{"formula": "Ba2NpZrO6", "sg": "C2/m", "xc": "r²SCAN shifted to the HSE06 gap", "onset of direct absorption at 1 per μm [eV]": 4.02, "computed onset above band gap [eV]": 0.29, "onset of direct absorption at 10 per μm [eV]": 4.60, "direct absorption at 589 nm [per μm]": 0.00, "efficiency of an ideal solar cell 0.5 μm thick by direct absorption [%]": 0.1}
{"formula": "NiOsF₆", "sg": "R3̄, #148", "xc": "r²SCAN+U shifted to the HSE06 gap", "computed onset above band gap [eV]": 0.08, "onset of direct absorption at 10 per μm [eV]": 4.14, "direct absorption at 589 nm [per μm]": 0.00, "efficiency of an ideal solar cell 0.5 μm thick by direct absorption [%]": 6.5}